InSe(0001) [R3m] covered by Mg(0001) [P6_3/mmc] by r2SCAN+rVV10 → shortest nearest-neighbor distance across the interface 2.86 angstrom, interface dipole -0.418 eV
Te(10-10) [P3_121]/CuGaS2(110) [I-42d] junction by r2SCAN+rVV10 with HSE06 band edges → valence-band offset (Te minus CuGaS2) 0.770 eV, conduction-band offset (Te minus CuGaS2) -1.00 eV
GaP(111)B [F-43m] covered by NaLuS2(0001) [R-3m] by r2SCAN+rVV10 → work per unit area to separate the interface into two free surfaces 0.937 J m-2, shortest nearest-neighbor distance across the interface 2.41 angstrom, interface dipole -2.80 eV
AgInTe2(001) [I-42d] covered by BaTiO3(100) [P4mm] by r2SCAN+rVV10 → work per unit area to separate the interface into two free surfaces 0.404 J m-2, shortest nearest-neighbor distance across the interface 2.23 angstrom, interface dipole -1.54 eV
LuNiSb(110) [F-43m] covered by CaF2(110) [Fm-3m] by r2SCAN+rVV10 → work per unit area to separate the interface into two free surfaces 0.819 J m-2, shortest nearest-neighbor distance across the interface 2.16 angstrom, interface dipole -2.69 eV
AlIr on amorphous HfO2 by r²SCAN (remark: a learned potential made the glass; this method failed a lab check: effective work function on HfO₂) → gate electrode EWF 3.93 eV
GaSb/In0.375Al0.625As0.375Sb0.625 heterojunction, coherently strained to (001)-oriented GaSb by HSE06 + SOC → conduction-band offset (In0.375Al0.625As0.375Sb0.625 minus GaSb) 0.166 eV, valence-band offset (GaSb minus In0.375Al0.625As0.375Sb0.625) 0.437 eV, theoretical energy gap of GaSb 0.589 eV, theoretical energy gap of In0.375Al0.625As0.375Sb0.625 1.19 eV
Sm2O2Te(103) [I4/mmm] covered by Au(111) [Fm-3m] by r2SCAN+rVV10 (remark: this method failed a lab check: work of separation) → work per unit area to separate the interface into two free surfaces 1.20 J m-2
NaHoS2(0001) [R-3m]/CuInS2(101) [I-42d] junction by r2SCAN+rVV10 with HSE06 band edges (remark: 4f levels left out) → valence-band offset (NaHoS2 minus CuInS2) 1.16 eV, conduction-band offset (NaHoS2 minus CuInS2) 3.09 eV
Fm-3m NdN(100) on Ia-3 Sc2O3(100) by r2SCAN+rVV10 → work per unit area to separate the interface into two free surfaces 1.68 J m-2, shortest nearest-neighbor distance across the interface 2.04 angstrom, interface dipole 0.182 eV
orthorhombic Fe3B by r²SCAN → bulk elastic modulus 210 GPa
Hf(10-10) [P6_3/mmc] covered by NiSb(10-10) [P6_3/mmc] by r2SCAN+rVV10 → work per unit area to separate the interface into two free surfaces 3.33 J m-2, shortest nearest-neighbor distance across the interface 2.74 angstrom, work function of NiSb minus that of Hf 0.777 eV
Ca2CO3F2 [Pbcn] by r2SCAN+rVV10 → density 3.23 g/cm^3, decomposition energy ΔEd (compound minus competing phases) 7 meV/atom, atomization energy per atom 5.96 eV/atom [experimental value: density 3.126 g/cm³ (brenkite, X-ray cell)]
Ge2Sb2Te5(0001) [P-3m1]/Ag3PS4(010) [Pmn2_1] junction by r2SCAN+rVV10 with HSE06 band edges → valence-band offset (Ge2Sb2Te5 minus Ag3PS4) 0.929 eV, conduction-band offset (Ge2Sb2Te5 minus Ag3PS4) -1.03 eV
SrTe(100) [Fm-3m]/TeO2(101) [P4_12_12] junction by r2SCAN+rVV10 with HSE06 band edges → valence-band offset (SrTe minus TeO2) 2.50 eV, conduction-band offset (SrTe minus TeO2) 0.573 eV
Rh(001) coating on MgCO3(10−14) by r2SCAN+rVV10 (remark: this method failed a lab check: a work of adhesion's change between two substrates) → reversible work per unit area to separate the interface into two free surfaces 0.830 J m-2, interfacial work of adhesion (bounded above by 2γ of the metal) 0.830 J m-2, equilibrium contact angle 137 °